First-principles data

Task: estimate the HSE06 hybrid DFT result for Ta3O7F in Cmmm.
Answer: ε_inf 4.69, refractive index (RI) 2.17, birefringence 0.369, sub-bandgap reflectance 0.136 and electronic dipole polarizability 17.5 Å³ per formula unit

Task: estimate the r2SCAN and r2SCAN+rVV10 result for Sr2GeP2 in P2_1/c, No. 14.
Answer: ε_inf 9.34, phonon contribution to the static permittivity 6.49, refractive index (RI) 3.06, birefringence 0.178, sub-bandgap reflectance 0.257 and electronic dipole polarizability 22.6 Å³ per formula unit